W3TaSi5 (Cm); DFT (PBEsol); density of states within about 0.2 eV of the Fermi energy: 0.378 states/eV per atom
Na₂KBiF₆ (No. 225); PET-MAD-S 1.6 (machine-learned potential); ΔEf: -2.5 eV/atom
Hf₃TiO₈ (No. 121); LAK; V/N: 11 Å³/atom
3R-MoS2 (R3m), +2% uniaxial strain along [0001]; PBE+D3(BJ); unit cell dimension a: 3.149 Å; c-axis lattice parameter: 18.32 Å; ρ_calc: 5.069 g/cm³; average nearest-neighbor distance: 2.400 Å; shortest S–neighbor distance in the first coordination shell: 2.400 Å; longest S–neighbour distance in the first coordination sphere: 2.400 Å; vs measured: unstrained MoS2 (3R, R3m): a = 3.17, c = 18.38 Å, density 5.0098 g/cm³ (single crystal)
CoNiAl (No. 8); DFT (PBE); density of states within about 0.2 eV of the Fermi energy: 0.910 states/eV per atom; spin polarization around the Fermi energy: -34.68 %; maximum site-projected spin moment: 0.671 Bohr magnetons
Ga₃Ge₂ (No. 127); DFT (PBE) (remark: doubtful); density of states within about 0.2 eV of the Fermi energy: 0.453 states/eV per atom
Ge₂SbAsTe₅ (No. 156), biaxially strained by +0.75% in the (0001) plane; rev-vdW-DF2; unit cell dimension a: 4.244 Å; c-axis lattice parameter: 16.76 Å; ρ_calc: 6.223 g/cm³; average nearest-neighbor distance: 2.966 Å; shortest As–neighbor distance in the first coordination shell: 2.878 Å; longest As–neighbour distance in the first coordination sphere: 3.056 Å
Zn₂HfGeO₆ (No. 146); SevenNet-l3i5 (machine-learned potential) (remark: without LO-TO splitting); highest optical phonon frequency at Γ: 709 1/cm